DFT-r2SCAN run on SrAuGa [P-6m2] finished: ρλ product along the least favorable axis = 12.9 ×10⁻¹⁶ Ω m²